DFT results

gaseous GaCl2(NHEt)
functional: PBE0-D3(BJ)
Ga-Cl distance (centre to ligand): 2.117 Å
Ga-N distance (centre to ligand): 1.782 Å
intrinsic atomic orbital charge on the central Ga: 0.88 e
Bader charge on the central Ga: 1.63 e

gaseous GaCl(OMe)⁺, singlet, cation of: chloro(methoxo)gallium
functional: ωB97X-D3(BJ)
Ga-Cl distance: 2.022 Å
Ga-O distance: 1.686 Å
Cl-Ga-O angle: 173 degrees

gaseous GaCl2(OPh)⁻, doublet, anion of: dichloro(phenoxo)gallium
functional: ωB97X-D3(BJ)
Ga-Cl distance (center to ligand): 2.252 Å
Ga-O distance: 1.879 Å
Cl-Ga-Cl angle: 108 degrees
Cl-Ga-O angle: 107 degrees

gaseous GaCl(NEtMe)⁺, singlet, cation of: chloro(ethylmethylamido)gallium
functional: ωB97X-D3(BJ)
remark: the ion is at best metastable
Ga-Cl distance: 2.037 Å
Ga-N distance: 1.750 Å
Cl-Ga-N angle: 175 degrees

gaseous GaClBr, name: bromochlorogallium
functional: ωB97X-D3(BJ)
Ga-Cl distance: 2.153 Å
Ga-Br distance: 2.298 Å
Br-Ga-Cl angle: 118 degrees

gaseous GaCl2(StBu)⁺, doublet, cation of: (tert-butanethiolato)dichlorogallium
functional: ωB97X-D3(BJ)
Ga-Cl distance (center to ligand): 2.077 Å
Ga-S distance: 2.316 Å
Cl-Ga-Cl angle: 134 degrees
Cl-Ga-S angle: 113 degrees

gas-phase ligand-exchange reaction GaF₃ + TiCl₄ → GaClF₂ + TiCl₃F
functional: ωB97X-D3(BJ)
Ga-Cl distance (new bond in the first product): 2.09 Å
Ga-Cl Mayer bond order (new bond in the first product): 1.22
Hirshfeld charge on the Ga in the first product: 0.72 e
Ti-F distance (new bond in the second product): 1.73 Å
Ti-F Mayer bond order (new bond in the second product): 1.03
Hirshfeld charge on the Ti in the second product: 0.52 e

gaseous GaCl2(AsH3), name: (arsine)dichlorogallium
functional: ωB97X-D3(BJ)
Ga-Cl distance (center to ligand): 2.191 Å
Ga-As distance: 2.614 Å
As-Ga-Cl angle: 94 degrees
Cl-Ga-Cl angle: 114 degrees

gaseous GaCl(NH2)2⁺, doublet, cation of: diamidochlorogallium
functional: ωB97X-D3(BJ)
Ga-Cl distance: 2.070 Å
shortest Ga-N distance (center to ligand): 1.766 Å
longest Ga-N distance (center to ligand): 2.013 Å
smallest Cl-Ga-N angle: 107 degrees
largest Cl-Ga-N angle: 143 degrees
N-Ga-N angle: 110 degrees